DFT results

Al$_{5}$Fe (space group #51) by r2SCAN+rVV10 -> mean density of states in a window of roughly ±0.4 eV centred on E$_{F}$ 0.329 states/eV per atom
Pd$_{9}$WMg$_{2}$ (space group #123), neutral Mg vacancy, 48-atom cell by r2SCAN meta-GGA -> mean density of states in a window of roughly ±0.4 eV centred on E$_{F}$ 0.691 states/eV per atom
HfCo4Ga3 (space group P4/mmm), W substituting for Hf, 1 in 4 by GGA-PBEsol -> mean density of states in a window of roughly ±0.4 eV centred on E$_{F}$ 0.634 states/eV per atom, spin polarisation near the Fermi level 16.29 %, net μ$_{spin}$ per cell 6.484 Bohr magnetons, largest atomic spin magnetic moment 0.448 Bohr magnetons
Zn3Al2Si3N8 (space group Pm), C substituting for N (site 7 of 8), 6.25% C by GGA-PBEsol -> mean density of states in a window of roughly ±0.4 eV centred on E$_{F}$ 0.093 states/eV per atom
AlPt$_{4}$La$_{2}$Ge$_{3}$ (space group #115), Ba incorporated on the La sublattice, 1 in 8 by r2SCAN meta-GGA -> mean density of states in a window of roughly ±0.4 eV centred on E$_{F}$ 0.514 states/eV per atom
La2Ni3AlGe4 (space group C222), In substituting for Ge (site 1 of 3), 1 in 12 by v2-sregTM -> mean density of states in a window of roughly ±0.4 eV centred on E$_{F}$ 0.436 states/eV per atom
In$_{5}$Al$_{3}$Pd$_{2}$Ce (space group #8) by HSE12s -> mean density of states in a window of roughly ±0.4 eV centred on E$_{F}$ 0.218 states/eV per atom, spin polarisation near the Fermi level -0.16 %, largest atomic spin magnetic moment 1.015 Bohr magnetons
ZrScPSe (space group #160), neutral P-on-Se antisite, 52-atom cell by DFT-LDA -> mean density of states in a window of roughly ±0.4 eV centred on E$_{F}$ 0.347 states/eV per atom
Al$_{6}$AgSr (space group #123), neutral Al vacancy (5-fold site), 32-atom cell by vdW-DF2 -> mean density of states in a window of roughly ±0.4 eV centred on E$_{F}$ 0.288 states/eV per atom
Zn$_{2}$AgY$_{3}$ (space group #123) by DFT-LDA -> mean density of states in a window of roughly ±0.4 eV centred on E$_{F}$ 0.846 states/eV per atom
Pt$_{2}$WTiSi$_{4}$ (space group #123), neutral Ti-on-Pt antisite (next to 2 Pt, 8 Si and 4 W), 32-atom cell by HSE06 hybrid DFT -> mean density of states in a window of roughly ±0.4 eV centred on E$_{F}$ 0.397 states/eV per atom
Al$_{4}$IrCaSi$_{2}$ (space group #123) by OFR2 -> mean density of states in a window of roughly ±0.4 eV centred on E$_{F}$ 0.216 states/eV per atom
Hf2Zr2Al3 (space group Cmmm), neutral C interstitial, 28-atom cell by GGA-PBEsol -> mean density of states in a window of roughly ±0.4 eV centred on E$_{F}$ 0.607 states/eV per atom
AlIn$_{5}$N$_{5}$As (space group #1), Cd incorporated on the In sublattice (site 3 of 5), 1 in 10 by HSE06 hybrid DFT -> mean density of states in a window of roughly ±0.4 eV centred on E$_{F}$ 0.031 states/eV per atom
AuRh$_{3}$Y$_{2}$ (space group #166), Cd incorporated on the Au sublattice, 1 in 4 by HSE06 hybrid DFT -> mean density of states in a window of roughly ±0.4 eV centred on E$_{F}$ 0.595 states/eV per atom
fluorite-type CoSi2 (space group Fm-3m), Be substituting for Si, 1 in 32 by GGA-PBEsol -> mean density of states in a window of roughly ±0.4 eV centred on E$_{F}$ 0.416 states/eV per atom
MgPd7Te2 (space group Fmmm), Br substituting for Te, 1 in 6 by GGA-PBEsol -> mean density of states in a window of roughly ±0.4 eV centred on E$_{F}$ 0.478 states/eV per atom
D019 Fe3Ge (space group P63/mmc), Pb substituting for Ge, 25% Pb by GGA-PBEsol -> mean density of states in a window of roughly ±0.4 eV centred on E$_{F}$ 0.810 states/eV per atom, spin polarisation near the Fermi level -26.02 %, net μ$_{spin}$ per cell 25.4 Bohr magnetons, largest atomic spin magnetic moment 2.182 Bohr magnetons
PtTiY (space group #189) by mBEEF -> mean density of states in a window of roughly ±0.4 eV centred on E$_{F}$ 0.967 states/eV per atom
Fe$_{2}$O$_{3}$ (space group #167), F incorporated on the O sublattice, 16.7% F by DFT-LDA -> mean density of states in a window of roughly ±0.4 eV centred on E$_{F}$ 1.071 states/eV per atom, spin polarisation near the Fermi level -30.60 %, largest atomic spin magnetic moment 3.633 Bohr magnetons
CuGe$_{2}$As$_{3}$ (space group #8), S incorporated on the As sublattice (next to 2 Cu and 2 Ge), 1 in 15 by DFT-LDA -> mean density of states in a window of roughly ±0.4 eV centred on E$_{F}$ 0.181 states/eV per atom
RuCuAl4 (space group I4/mmm), Co substituting for Ru, 1 in 4 by OFR2 -> mean density of states in a window of roughly ±0.4 eV centred on E$_{F}$ 0.470 states/eV per atom
Ti$_{2}$Hf$_{3}$Se$_{9}$Te (space group #156) by DFT-LDA -> mean density of states in a window of roughly ±0.4 eV centred on E$_{F}$ 0.277 states/eV per atom
In$_{2}$CdAlAg$_{4}$La$_{2}$ (space group #99) by WC -> mean density of states in a window of roughly ±0.4 eV centred on E$_{F}$ 0.692 states/eV per atom
FeCo4Ni3B4 (space group Amm2), Ga substituting for Ni (next to 4 B, 6 Co, 1 Fe and 4 Ni), 1 in 9 by SOGGA (remark: doubtful) -> mean density of states in a window of roughly ±0.4 eV centred on E$_{F}$ 0.883 states/eV per atom, spin polarisation near the Fermi level -14.50 %, net μ$_{spin}$ per cell 9.527 Bohr magnetons, largest atomic spin magnetic moment 1.880 Bohr magnetons
MoV$_{2}$B$_{4}$ (space group #71), C incorporated on the B sublattice (9-fold site), 1 in 20 by GGA-PBEsol (remark: doubtful: it relaxed to a cell whose proportions differ from the given one's by over 8%) -> mean density of states in a window of roughly ±0.4 eV centred on E$_{F}$ 0.418 states/eV per atom
Zr$_{4}$YN$_{4}$ (space group #87), O incorporated on the N sublattice, 1 in 16 by r2SCAN meta-GGA -> mean density of states in a window of roughly ±0.4 eV centred on E$_{F}$ 0.343 states/eV per atom
NbPt2 (space group Immm), Pb substituting for Pt, 1 in 18 by r2SCAN+SOC -> mean density of states in a window of roughly ±0.4 eV centred on E$_{F}$ 0.509 states/eV per atom
Pd$_{7}$ScSr$_{2}$P$_{3}$ (space group #119), Y incorporated on the Sr sublattice, 1 in 4 by r2SCAN meta-GGA -> mean density of states in a window of roughly ±0.4 eV centred on E$_{F}$ 0.355 states/eV per atom
Ir$_{6}$Ti$_{2}$B (space group #123), neutral B vacancy, 36-atom cell by GGA-PBEsol -> mean density of states in a window of roughly ±0.4 eV centred on E$_{F}$ 0.381 states/eV per atom
Ti$_{2}$Sr$_{2}$O$_{5}$ (space group #123), neutral Ti vacancy, 36-atom cell by HISS+SOC -> mean density of states in a window of roughly ±0.4 eV centred on E$_{F}$ 0.163 states/eV per atom
SnNb$_{3}$S$_{6}$ (space group #182), neutral Nb self-interstitial, 40-atom cell by mBEEF -> mean density of states in a window of roughly ±0.4 eV centred on E$_{F}$ 0.304 states/eV per atom